Simulation summary

Formula, Space group, Case, Method, Remark, Result
SmIn₆Sb, Cmcm, -, r2SCAN, 4f moments left out, magnetization M 0.00 μ_B/atom
SrLu₂O₄ (strontium lutetium oxide), Cmcm, -, r2SCAN+U, -, volume 14.1 A^3/atom
Be2B6ON6, R-3m, no spin, r2SCAN, -, bulk modulus B 316 GPa
Cs₂KAlAs₂, Pccm, -, HSE06, -, calculated bandgap 1.53 eV